{"compound": "orthorhombic Sc3Ge4", "space_group": "Cmcm", "system": "neutral germanium-on-scandium antisite (8-fold site), 42 atoms per supercell", "method": "r2SCAN", "DOS within ~0.4 eV of E_F [states/eV per atom]": 0.357}
{"compound": "orthorhombic ordered Hf0.25Ti0.75N", "space_group": "Pmmm", "method": "LAK", "DOS within ~0.4 eV of E_F [states/eV per atom]": 0.385}